{"compound": "CHOH on Ir(211) with 9.1 preadsorbed CO per nm²", "system": "1.09 nm² cell", "method": "optB88-vdW//rev-vdW-DF2", "remark": "the same calculation in rev-vdW-DF2 missed its lab check on clean surfaces", "formation energy taking CH4(g), H2O(g) and H2(g) as reference states [eV]": 1.32, "adsorption energy relative to that on the clean surface (positive = destabilized) [eV]": 0.85}